Compound & Space group & Case & Theory & Remark & Result \\
\hline
Cd₃CoO₄ & Pmmm, orthorhombic & - & PBEsol & doubtful: the run may have ended in a false, metastable or unconverged electronic or spin state & D(E) averaged from about 0.4 eV below to about 0.4 eV above EF 0.531 states/eV per atom; highest Γ-point phonon frequency of the simulation cell 467.1 cm^-1 \\
ZnCuTi₄ & P4/mmm, tetragonal & - & WC & - & D(E) averaged from about 0.4 eV below to about 0.4 eV above EF 0.917 states/eV per atom \\
Mg3Hf4Zr2 & P-1 & - & r²SCAN & - & D(E) averaged from about 0.4 eV below to about 0.4 eV above EF 0.630 states/eV per atom; polycrystalline shear modulus in the Voigt-Reuss-Hill approximation 51.61 GPa; Young's modulus (Voigt–Reuss–Hill average) 126.9 GPa; highest Γ-point phonon frequency of the simulation cell 247.8 cm^-1; ΔE_mix vs. R-3m MgZr₂ and R-3m MgHf₂ 2.701 meV per atom; Poisson's ratio (Hill) 0.229 \\
GaZnZr₂Sc₄C₂ & I4/mmm, tetragonal & - & r2SCAN-L & - & D(E) averaged from about 0.4 eV below to about 0.4 eV above EF 0.387 states/eV per atom \\
ZnPd₂V & Fmmm, orthorhombic & - & PBEsol & - & D(E) averaged from about 0.4 eV below to about 0.4 eV above EF 0.859 states/eV per atom; polycrystalline shear modulus in the Voigt-Reuss-Hill approximation 69.86 GPa; Young's modulus (Voigt–Reuss–Hill average) 185.4 GPa; largest on-site spin moment 1.532 μB; Poisson's ratio (Hill) 0.327; isotropic aggregate VP 5.256 km s⁻¹ \\
Nb4VZn & Amm2 & - & HSE06 & - & D(E) averaged from about 0.4 eV below to about 0.4 eV above EF 0.864 states/eV per atom; highest Γ-point phonon frequency of the simulation cell 248.6 cm^-1; ΔE_mix vs. Cmmm V₅Zn and Cmmm Nb₅Zn 23.76 meV per atom \\
Si₂GeP₄ & Imma, orthorhombic & - & WC & - & D(E) averaged from about 0.4 eV below to about 0.4 eV above EF 0.404 states/eV per atom; ΔE_mix vs. Fd-3m Ge₃P₄ and Fd-3m Si₃P₄ 23.43 meV per atom \\
Nb3Rh & Pm-3n & - & LDA & - & D(E) averaged from about 0.4 eV below to about 0.4 eV above EF 0.912 states/eV per atom \\
Al₅GaN₃As₃ & P3m1, trigonal & in the GaAl₅N₃P₃ lattice & r²SCAN & - & D(E) averaged from about 0.4 eV below to about 0.4 eV above EF 0.071 states/eV per atom \\
ordered TaTe₁.₂₅Se₀.₇₅ & Cm, monoclinic & - & LDA & - & D(E) averaged from about 0.4 eV below to about 0.4 eV above EF 0.544 states/eV per atom \\
Ba₈Ge₂AsP & I4/mmm, tetragonal & - & PBEsol+D3(BJ) & - & D(E) averaged from about 0.4 eV below to about 0.4 eV above EF 0.636 states/eV per atom \\
WN & P6₃mc, hexagonal & - & r2SCAN+SOC & - & D(E) averaged from about 0.4 eV below to about 0.4 eV above EF 0.353 states/eV per atom \\